DFT results

[harmonic transition-state theory on r²SCAN+rVV10//rev-vdW-DF2] reaction RhCp(CO)2* + O* → Rh(cyclo[CCHCHCHCH])(CO)2* + OH* on Rh(100) (remark: the same calculation in rev-vdW-DF2 missed its lab check on barriers; an adsorbate's ring lies on the surface, and has nearly left its metal): log10 k_fwd (s⁻¹ per site, unit coverages) at 200 °C = -1.8, log10 k_fwd (s⁻¹ per site, unit coverages) at 300 °C = 0.8, log10 k_fwd (s⁻¹ per site, unit coverages) at 400 °C = 2.6, log10 of the reverse reaction rate per site in s⁻¹ at unit coverages and 300 °C = -4.7